Computed values

rev-vdW-DF2 predicts that WSe2 (tungsten diselenide) in No. 194 (2H polytype) has a lattice parameter a of 3.302 Å and a length of lattice vector c of 13.099 Å.
r2SCAN meta-GGA predicts that Y2Ru3Ge5 in No. 72 (axes c < a < b) has a lattice parameter a of 9.821 Å, a lattice parameter b of 12.410 Å and a length of lattice vector c of 5.753 Å.
r2SCAN+rVV10 gives layered hexagonal (held flat) Al0.67Sc0.33N with La on 8.33% of the cation sites (clamped to the wurtzite phase's (0001) plane at 0% biaxial strain, one quasi-random Al28Sc16La4N48 cell) (remark: not checked against measurements) a lattice parameter a of 3.329 Å and a unit-cell dimension along the c axis of 4.693 Å.
r2SCAN meta-GGA predicts that magnesium and silicon co-doped AlN, rocksalt phase, at 12.5% and 12.5% of the cation sites, respectively (stress-free, one quasi-random Al36Mg6Si6N48 cell) (remark: not checked against measurements) has a lattice parameter a of 4.049 Å.
r2SCAN+rVV10 predicts that the Ruddlesden-Popper phase Sr2TiO4 ((001) film at -2% biaxial strain, space group I4/mmm, the ideal Ruddlesden-Popper cell's axes a ≤ b) (remark: not checked against measurements) has a lattice parameter a of 3.798 Å, a lattice parameter b of 3.798 Å, a length of lattice vector c of 12.726 Å, a Vf.u. of 91.81 Å³ and an average bond angle at the anions bridging octahedra of 180.0 °.
DFT-LDA gives ZnO (wurtzite), Sr content 4.17% of cation sites (stress-free, one quasi-random Zn46Sr2O48 cell) (remark: not checked against measurements) a lattice parameter a of 3.215 Å and a unit-cell dimension along the c axis of 5.178 Å.
DFT-LDA gives zinc blende AlN with Mg on 4.17% of the cation sites and Zr on 4.17% of the cation sites (stress-free, one quasi-random Al44Mg2Zr2N48 cell) (remark: not checked against measurements) a lattice parameter a of 4.380 Å.
r2SCAN+rVV10 predicts that zinc blende GaN co-doped with 25% Ca and 25% Zr on the cation sites (stress-free, one quasi-random Ga24Ca12Zr12N48 cell) (remark: not checked against measurements) has a lattice parameter a of 4.800 Å.
r2SCAN+rVV10 predicts that cubic rock salt Ga0.75Sc0.25N:O (O on 6.25% of anion sites) with compensating cation vacancies on 2.08% of cation sites (stress-free, one quasi-random Ga35Sc12N45O3 cell) (remark: not checked against measurements) has a lattice parameter a of 4.288 Å.
DFT-LDA predicts that layered hexagonal Al0.67Sc0.33N (layers constrained to be planar) doped with 12.5% Ca on the cation sublattice and charge-compensated by 4.17% vacancies on the N sublattice (stress-free, one quasi-random Al26Sc16Ca6N46 cell) (remark: not checked against measurements) has a lattice parameter a of 3.479 Å and a unit-cell dimension along the c axis of 4.347 Å.
HSE06 hybrid DFT gives Sr-doped polar orthorhombic HfO2 (Pca2₁) with Sr on 9.38% of cation sites and charge-compensating vacancies on 4.69% of O sites (stress-free, one quasi-random Hf29Sr3O61 cell) (remark: not checked against measurements; the polar phase is strongly distorted) a lattice parameter a of 5.239 Å, a lattice constant b of 5.112 Å and a unit-cell dimension along the c axis of 5.145 Å.
GGA-PBEsol predicts that polar orthorhombic (space group No. 29) ZrO2 co-substituted with La (3.12% of cation sites) and Gd (3.12% of cation sites) plus compensating O-site vacancies (1.56% of O sites) (stress-free, one quasi-random Zr30LaGdO63 cell) (remark: not checked against measurements) has a lattice parameter a of 5.275 Å, a lattice constant b of 5.069 Å and a unit-cell dimension along the c axis of 5.106 Å.
r2SCAN meta-GGA gives polar orthorhombic (space group No. 29) Hf0.5Zr0.5O2 co-substituted with Gd (6.25% of cation sites) and Ce (3.12% of cation sites) plus compensating O-site vacancies (1.56% of O sites) (stress-free, one quasi-random Zr15Hf14Gd2CeO63 cell) (remark: not checked against measurements) a lattice parameter a of 5.289 Å, a lattice constant b of 5.086 Å and a unit-cell dimension along the c axis of 5.123 Å.
r2SCAN meta-GGA predicts that polar orthorhombic (Pca21) Hf0.5Zr0.5O2 with Al on 6.25% of the cation sites and Ta on 6.25% of the cation sites (stress-free, one quasi-random Hf14Zr14Al2Ta2O64 cell) (remark: not checked against measurements) has a lattice parameter a of 5.274 Å, a lattice constant b of 5.010 Å and a unit-cell dimension along the c axis of 5.052 Å.
HSE06 hybrid DFT predicts that wurtzite AlN with As on 8.33% of the anion sites (stress-free, Al48N44As4 cell) (remark: not checked against measurements) has a lattice parameter a of 3.177 Å and a unit-cell dimension along the c axis of 5.081 Å.
DFT-LDA predicts that zinc blende GaN with Yb on 8.33% of the cation sites (stress-free, one quasi-random Ga44Yb4N48 cell) (remark: not checked against measurements) has a lattice parameter a of 4.508 Å.
r2SCAN+rVV10 predicts that (La, Sc) co-substituted perovskite SrTiO3 (2 La on Sr sites and 2 Sc on Ti sites per 8 formula units) (one quasi-random cell, stress-free, space group Cc, pseudocubic axes a ≤ b ≤ c) (remark: not checked against measurements) has a lattice parameter a of 3.938 Å, a lattice parameter b of 3.938 Å, a length of lattice vector c of 3.942 Å, a Vf.u. of 61.14 Å³, an average bond angle at the anions bridging octahedra of 164.3 ° and a largest deviation of α, β or γ from 90° of 0.1 °.
r2SCAN meta-GGA predicts that cation-codoped polar orthorhombic ZrO2 containing Y (3.12% of cation sites) and Ta (3.12% of cation sites) (stress-free, one quasi-random Zr30YTaO64 cell) (remark: not checked against measurements) has a lattice parameter a of 5.290 Å, a lattice constant b of 5.076 Å and a unit-cell dimension along the c axis of 5.102 Å.
r2SCAN+rVV10 gives La-substituted Al0.75Sc0.25N in the layered hexagonal phase, kept flat, with La at 16.7% cation-site occupancy (clamped to the wurtzite phase's (0001) plane at 0% biaxial strain, one quasi-random Al28Sc12La8N48 cell) (remark: not checked against measurements) a lattice parameter a of 3.364 Å and a unit-cell dimension along the c axis of 4.958 Å.
GGA-PBEsol predicts that wurtzite-structure GaN containing 8.33 at.% calcium and 8.33 at.% silicon relative to total cations (stress-free, one quasi-random Ga40Ca4Si4N48 cell) (remark: not checked against measurements) has a lattice parameter a of 3.206 Å and a unit-cell dimension along the c axis of 5.219 Å.
r2SCAN meta-GGA predicts that Mg2Ir5B2As in No. 127 has a lattice parameter a of 9.397 Å and a length of lattice vector c of 2.960 Å.
DFT-LDA predicts that La-doped polar orthorhombic HfO2 (Pca2₁) with La on 6.25% of cation sites and charge-compensating vacancies on 1.56% of O sites ((001) film at -2% biaxial strain, one quasi-random Hf30La2O63 cell) (remark: not checked against measurements) has a lattice parameter a of 5.107 Å, a lattice constant b of 4.903 Å and a unit-cell dimension along the c axis of 5.117 Å.
DFT-LDA predicts that HfO2:(La,F) in the polar Pca2₁ phase, 6.25% cation-site La and 3.12% anion-site F (stress-free, one quasi-random Hf30La2O62F2 cell) (remark: not checked against measurements) has a lattice parameter a of 5.216 Å, a lattice constant b of 5.021 Å and a unit-cell dimension along the c axis of 5.046 Å.
DFT-LDA gives Lu-substituted AlN in the layered hexagonal phase, kept flat, with Lu at 8.33% cation-site occupancy (clamped to the wurtzite phase's (0001) plane at -1% biaxial strain, one quasi-random Al44Lu4N48 cell) (remark: not checked against measurements) a lattice parameter a of 3.108 Å and a unit-cell dimension along the c axis of 4.469 Å.